DFT results

| crystal | case | method | remark | result |
|---|---|---|---|---|
| decomposition of the MoF adsorbate to Mo and F adatoms on silicon-terminated tetragonal MoSi$_{2}$(112) | - | optB88-vdW//rev-vdW-DF2 | this method puts whole depositions too far uphill | reaction energy at infinite separation of the adsorbed species 0.08 eV |
| the gas-phase dissociative ionization e⁻ + Ni(NH3) → Ni + NH3⁺ + 2 e⁻ | - | r2SCAN-D4//ωB97X-D3(BJ) | not checked against measurements; a ground state's spin is unsure; an electronic state is unsure | E$_{th}$ (thermochemical, 0 K) 10.62 eV |
| gaseous IrO2I2⁻ | singlet, anion of: diiododioxoiridium | ωB97X-D3(BJ) | - | centre-to-ligand Ir–O distance 1.689 Å; centre-to-ligand Ir–I distance 2.688 Å; I-Ir-I bond angle 180 °; θ_I-Ir-O 90 °; O-Ir-O bond angle 180 ° |
| clean C54-TiSi$_{2}$(001) surface | reaction [C2H3O2]* + Ru(tmm)(CO)3 → [C2H3O2]Ru(tmm)(CO)2* + CO (Ru(tmm)(CO)3 = tricarbonyl(trimethylenemethane)ruthenium) at a full inhibitor layer of acetic acid (bound by AcOH → C2H3O2* + H*; 3.2 per nm²), 1.57 nm² periodic slab model | r2SCAN+rVV10 | the slab has a lower form | Bader charge on the reacting O atom in the transition state -1.16 e; Bader charge on the reacting Ru atom in the transition state 0.87 e; Bader charge on the reacting C atom in the transition state 1.14 e |
| am-Ga$_{2}$O$_{3}$ | O atom (bonded to 3 Ga at 1.81 to 2.08 Å), no defects, quench #2 | HSE06 on r2SCAN geometries | such values missed their lab check; a learned potential made the glass | ¹⁷O C_Q 5.14 MHz |
| the gas-phase dissociative ionization e⁻ + ClF5 → ClF4⁺ + F + 2 e⁻ | - | B2GP-PLYP-D3(BJ)//ωB97X-D3(BJ) | not checked against measurements | E$_{th}$ (thermochemical, 0 K) 12.78 eV |
| ZrO$_{2}$:La (Pca2₁, 6.25% cation-site substitution, 1.56% of O sites vacant for charge balance) | stress-free, one Zr$_{30}$La$_{2}$O$_{63}$ SQS, homogeneous ferroelectric reversal, oxygen shifting across the cation planes via the Pbcm phase | DFT-PBEsol | the same calculation in r2SCAN+rVV10 missed its lab check; real films switch at far lower fields | ideal coercive field from the steepest point of the switching energy profile, forward 14.9 MV/cm; ideal coercive field from the steepest point of the switching energy profile, backward 14.4 MV/cm |
| amorphous Al$_{2}$O$_{3}$ bearing 7.2 OH groups per square nanometer | F atom (bonded to Si; F-Si 1.63 Å) of intact adsorbed SiF4, 0.90 nm⁻² coverage | r2SCAN+rVV10 | one small patch, and a learned potential made the glass; the surface is metastable, as it has a lower form; a bond of the surface opens | height above the topmost non-hydrogen atom of the adsorbate-free surface 1.7 Å |
| gaseous GeHMe | name: hydrido(methyl)germanium | ωB97M-V//ωB97X-D3(BJ) | - | Ge 4p weight in the excess-electron MO of the relaxed anion 97 %; r$_{rms}$ (added-electron orbital, anion at its optimized geometry) 2.1 Å |
| AlHCl2 adsorbed on Al-terminated θ-CuAl2(001) | - | optB88-vdW//rev-vdW-DF2 | the same calculation in rev-vdW-DF2 missed its lab check | surface binding energy of the adsorbate, E$_{b}$ (negative if bound) -1.76 eV; E$_{form}$ (ref. Al(s), HCl(g), H$_{2}$(g)) -3.67 eV |
| gaseous GeH2FCl⁻ | doublet, anion of: chlorofluorogermane | ωB97X-D3(BJ) | - | centre-to-ligand Ge–H distance 1.556 Å; distance between the germanium and fluorine atoms 1.869 Å; distance between the germanium and chlorine atoms 2.490 Å; θ_Cl-Ge-F 164 °; θ_Cl-Ge-H 93 °; θ_F-Ge-H 97 ° |
| perovskite-type SrTiO$_{3}$ co-doped on the Ti sublattice with 1 Al and 1 Nb per 8 formula units | stress-free Pm cell, most stable ordering found, pseudocubic frame with a ≤ b ≤ c, single-domain state at 0 K, strain held fixed | r2SCAN+rVV10 with PBEsol's Born charges and ε∞ | this method missed its lab check; the cell is polar, so this may be a frozen ferroelectric's response; omits the quantum motion that keeps real SrTiO3 non-polar | secant permittivity along c between ±1 MV/cm 148; polarization change ΔP along c under an applied field of 1 MV/cm 13.03 μC cm⁻²; stored energy density ∫E dP from 0 to 1 MV/cm along c 4.79 J/cm³ |
| the gas-phase reaction SiMe3(NHEt) → SiMe3(NH2) + C2H4 | - | CCSD(T)//PBE0-D3(BJ) | not checked against measurements | reaction enthalpy at 298 K 61.6 kJ mol⁻¹ |
| amorphous SiO2 with 4.1 OH per nm² | etch step (*O)3SiF + H2O(g) → (*O)2SiF(OH) + *OH (H2O breaking the Si-O back bond), at a site where one Si atom starts bonded to F at 1.59, O at 1.60, O at 1.63, O at 1.63 Å, 1.45 nm² cell | r2SCAN+rVV10 | one patch of a glass that a learned potential made; one site of one small amorphous model; the reference surface relaxed to a lower form; the surface is metastable, as it has a lower form | zero-point vibrational energy correction to the barrier from the adsorbed state -0.04 eV; zero-point energy correction to the transition-state energy, relative to the separated reactants 0.06 eV; ΔZPE of adsorption before reaction 0.1 eV; zero-point energy correction to the reaction energy, from separated reactants to product 0.08 eV |
| Σ19 (331)[1-10] symmetric tilt grain boundary in diamond-cubic C | - | DFT-HSE06 | from thin grains and few k-points, so it can be tenths of an eV off | calculated forbidden gap 5.01 eV; highest filled level measured from the bulk valence band maximum -0.14 eV; energy of the lowest empty state relative to the bulk conduction-band edge -0.48 eV |
| the Σ61 (954)[-111] symmetric tilt grain boundary in bcc Ta | - | DFT-PBEsol | not checked against measurements; may depend on the cell's size | work of separation per unit area 5.02 J/m2 |